Computed values

Formula	Space group	Case	Method	Remark	Highest zone-center phonon [cm⁻¹]
K2GeClBr3	Immm	-	BEEF-vdW	without LO-TO splitting	123
Mg4Cl3FAt4	I-42m	-	HSE06+D3	without LO-TO splitting	326
LaAuCdSb2	P3m1	lattice parameters set to LaAuZnSb2 values	PBEsol	without LO-TO splitting	173
Ba2Sb2O5	P21/c	-	r2SCAN	without LO-TO splitting	657
Be3Hg2ZnS6	P3m1	-	r2SCAN	without LO-TO splitting	647
ordered In0.75Ga0.25Se	R3m	-	HSE06+D3(BJ)	without LO-TO splitting	272
InAlBSb3	Cm	-	PBEsol	without LO-TO splitting	537
Ba2V3O9	P21	+1.5% uniaxial strain along [001]	PET-OMat-S (machine-learned potential)	without LO-TO splitting	886
spinel CdIn2O4	Fd-3m	+2.4% biaxial strain in the (111) plane, other dimensions held	MACE-MPA-0 (machine-learned potential)	without LO-TO splitting	532
Ti2SnAsTe2	P-4m2	-	r2SCAN+D3(BJ)	without LO-TO splitting	264
OI2	I41/amd	-	LDA	doubtful; without LO-TO splitting	348
Ag2Ru5	I4/mmm	-	PBEsol	without LO-TO splitting	230
Li3YAs2	P-3m1	-	PET-MAD-S 1.6 (machine-learned potential)	without LO-TO splitting	434
CdPbAs2	P-4m2	-	r2SCAN	without LO-TO splitting	194
HfZrN2O	I4mm	-	PBEsol	without LO-TO splitting	781
ZrAuCu4	F-43m	-	PBEsol	without LO-TO splitting	337
Ge2Bi2O5	P-3m1	-	LDA	without LO-TO splitting	385
MnAg2AuS4	I-42m	+1% (001) biaxial strain	HSE06	without LO-TO splitting	331
ordered LuIn1.5Ga1.5N4	P3m1	-	PBEsol	without LO-TO splitting	685
Cs2HfCl4Br2	C2/m	+2% (100) biaxial strain	PBEsol	without LO-TO splitting	302
In2SiO5	Cmcm	-	PET-OMAD-S (machine-learned potential)	without LO-TO splitting	868
HfTiSi	P4/nmm	-	PBEsol	without LO-TO splitting	366
MnGaGe	P4/nmm	-	PET-OMat-S (machine-learned potential)	without LO-TO splitting	261
AlNbO4	I-4m2	-	PBEsol	without LO-TO splitting	697